Formula & System & Functional & Remark & Initial-state O 1s binding energy relative to the average for oxygen in the defect-free film [eV] & Initial-state O 1s core-level binding energy shift relative to the same atom in the defect-free structure [eV] \\
\hline
Ga$_{2}$O$_{3}$ with an amorphous structure & O atom (bonded to 3 Ga; 3.04 Å from the defect) at interstitial H (charge -1; as a hydroxyl; nearest metals Ga at 2.6 Å, Ga at 2.6 Å, Ga at 2.8 Å, Ga at 2.9 Å and Ga at 3.1 Å) & r²SCAN & not checked against measurements; a learned potential made the glass; metals trap two of the electrons, and in HSE06 such forms are almost never as stable as charge +1; includes a lasting rearrangement of the glass; without the cell's charged background, about 0.2 eV higher per unit of positive charge; with the core hole its sign may differ & 0.08 & -0.03 \\
amorphous oxide with a metal composition of In:Ga:Zn = 2:1:2 & O atom (bonded to 2 In and 1 Ga; to 2 In, 1 Ga and 1 Zn without the defect; 2.97 Å from the defect) at interstitial H (charge -1; as H on metal; nearest metals Ga at 1.7 Å, In at 1.9 Å, In at 3.0 Å, Ga at 3.0 Å and In at 3.2 Å) & r²SCAN & not checked against measurements; a learned potential made the glass; usually not the lowest form at this charge; without the cell's charged background, about 0.2 eV higher per unit of positive charge; with the core hole its sign may differ & -0.13 & 0.26 \\
amorphous InGaZnO4 of low density (5.24 g/cm³) & O atom (bonded to 2 Ga and 1 Zn; 3.34 Å from the defect) at interstitial H (charge +1; as a hydroxyl; nearest metals In at 2.4 Å, In at 2.6 Å, Ga at 2.9 Å, Ga at 3.0 Å and Zn at 3.2 Å) & r²SCAN & not checked against measurements; a learned potential made the glass; without the cell's charged background, about 0.2 eV higher per unit of positive charge; with the core hole its sign may differ & 0.04 & 0.46 \\
amorphous In-Ga-O with In:Ga = 2:1 & O atom (bonded to 3 In; 3.95 Å from the defect) at interstitial H (charge -1; as a hydroxyl; nearest metals In at 2.4 Å, In at 2.5 Å, In at 2.6 Å, Ga at 2.8 Å and In at 3.1 Å) & r²SCAN & not checked against measurements; a learned potential made the glass; the structure isn't a minimum in HSE06; it may ionize in a larger cell; metals trap two of the electrons, and in HSE06 such forms are almost never as stable as charge +1; without the cell's charged background, about 0.2 eV higher per unit of positive charge; with the core hole its sign may differ & -0.60 & -0.03 \\
amorphous oxide with a metal composition of In:Ga:Zn = 1:1:2 & O atom (bonded to 4 Zn; 2.43 Å from the defect) at an O vacancy (charge +2; the missing O was bonded to 1 In, 1 Ga and 2 Zn; nearest metals Zn at 1.8 Å, In at 2.3 Å, Zn at 2.5 Å, Zn at 3.0 Å and Ga at 3.1 Å) & r²SCAN & not checked against measurements; a learned potential made the glass; includes a lasting rearrangement of the glass; without the cell's charged background, about 0.2 eV higher per unit of positive charge; with the core hole its sign may differ & -0.04 & -0.01 \\
amorphous In-Ga-Zn oxide (In:Ga:Zn = 3:1:2) & O atom (neighbours In at 2.08 Å (which has 6 O), In at 2.14 Å (5 O), In at 2.15 Å (5 O), In at 2.63 Å (5 O); 2.65 Å from the defect) at an O vacancy (charge 0; the missing O was bonded to 3 In; nearest metals In at 1.8 Å, In at 1.8 Å, In at 2.1 Å, Ga at 3.6 Å and Zn at 3.7 Å) & r²SCAN & not checked against measurements; a learned potential made the glass; with the core hole its sign may differ & 0.31 & 0.30 \\
amorphous Ga-Zn-O with Ga:Zn = 1:2 & O atom (bonded to 1 Ga and 3 Zn; 2.58 Å from the defect) at an O vacancy holding one H (charge -1; as H on metal; the missing O was bonded to 4 Zn; nearest metals Zn at 1.6 Å, Zn at 1.8 Å, Zn at 1.9 Å, Zn at 2.1 Å and Zn at 2.9 Å) & r²SCAN & not checked against measurements; a learned potential made the glass; it may ionize in a larger cell; metals trap two of the electrons, and in HSE06 such forms are almost never as stable as charge +1; without the cell's charged background, about 0.2 eV higher per unit of positive charge; with the core hole its sign may differ & -0.20 & -0.21 \\
amorphous oxide with a metal composition of In:Ga:Zn = 5:1:6 & O atom (bonded to 1 In and 3 Zn; 2.60 Å from the defect) at an O vacancy holding one H (charge +1; as H on metal; the missing O was bonded to 1 In and 3 Zn; nearest metals Zn at 1.8 Å, In at 2.1 Å, Zn at 2.4 Å, Zn at 2.4 Å and In at 3.6 Å) & r²SCAN & not checked against measurements; a learned potential made the glass; without the cell's charged background, about 0.2 eV higher per unit of positive charge; with the core hole its sign may differ & 0.23 & 0.28 \\